{"formula": "NaB4CN3", "sg": "Cmcm", "xc": "DFT-r2SCAN", "ρ [g/cm^3]": 1.92, "energy above the convex hull of competing phases [meV atom⁻¹]": 16, "atomisation energy per atom [eV/atom]": 6.29}